DFT results

When MgHgTe2 (Pmn21) is calculated with PBEsol, the bulk elastic modulus is 39 GPa.
We ran HSEsol on Ga$_5$AlN$_6$ (Pm) and found that its calculated largest spacing between adjacent energy levels near the Fermi level is 3.290 eV and its calculated highest occupied to lowest unoccupied eigenvalue gap is 3.290 eV.
We ran r2SCAN on the Ni$_5$Cu(11$\bar{2}$0) surface (P$\bar{6}$m2) (3.7 Å slab) and found that its surface formation energy is 2.3 J/m².
We ran MACE-MPA-0+D3(BJ) (machine-learned potential) on the K$_2$HgCl$_4$(001) surface (C2/m) (20.6 Å slab) and found that its surface formation energy is 0.2 J/m².
When a sheet of TiTe (P4/nmm) (3 layers) is calculated with rVV10, the N(E) within ~0.2 eV of E$_F$ is 0.901 states/eV per atom.
When the Nb$_5$CrMn$_4$(101) surface (P4/mmm) (11.9 Å slab) is calculated with PBEsol, the N(E) within ~0.2 eV of E$_F$ is 0.761 states/eV per atom, the spin polarization around the Fermi energy is 0.34 % and the maximum site-projected spin moment is 3.587 Bohr magnetons.
We ran r2SCAN on the Nb$_4$B$_2$SnAs(11$\bar{2}$0) surface (P$\bar{6}$m2) (5.0 Å slab) and found that its E$_{vac}$ − E$_F$ is 4.0 eV.
We ran LDA on the BaFe$_2$Si$_2$(100) surface (I4/mmm) (8.1 Å slab) and found that its net spin moment is 0.6 Bohr magnetons per atom.
We ran rMS-RPBEl on the PdNi$_4$(100) surface (C2/m) (10.8 Å slab) and found that its N(E) within ~0.2 eV of E$_F$ is 0.939 states/eV per atom, its spin polarization around the Fermi energy is -68.79 % and its maximum site-projected spin moment is 0.872 Bohr magnetons.
When the Nb$_2$MnSi$_2$(100) surface (P4/mbm) (12.6 Å slab) is calculated with r2SCAN+rVV10 (remark: not the ground state; doubtful: it includes the strain energy of another functional's geometry), the surface formation energy is 2.9 J/m².
We ran vdW-DF2 on neutral interstitial Ga in Ga$_5$AlAs$_5$Sb (Pm) (24-atom supercell, referenced to the pure elements) (remark: doubtful: it includes the strain energy of another functional's geometry) and found that its defect formation enthalpy ΔH$_f$ is 3.3 eV.
We ran HSE12s+SOC on the (001) surface of La2PtPd2 (Immm) (12.1 Å film) and found that its N(E) within ~0.2 eV of E$_F$ is 0.593 states/eV per atom.